Computed values

- Ta2Ru2IrCo3 in C2/m: PET-OMat-S (machine-learned potential) wavenumber of the lowest-lying optical phonon at the Brillouin zone centre (negative if imaginary) 74.93 1/cm
- Sr2CaIn3Bi6 in C2/m: r2SCAN compression modulus 38 GPa
- Ba2Ag2SeTeH2 in P4mm: HISS+SOC wavenumber of the lowest-lying optical phonon at the Brillouin zone centre (negative if imaginary) 48.40 1/cm
- BaSr2CaO4 in Cmmm, -0.8% biaxial strain in the (001) plane: B3LYP calculated band gap 4.6 eV